Q: What does LDA give for single-layer SnS-type Pb2SeTe with upper Pb/Se and lower Pb/Te atoms (in a form with no polar shift, on its own relaxed lattice) (remark: not checked against measurements; it has no polar well)?
A: The energy relative to the polar phase is 0.02 meV per 4-atom cell.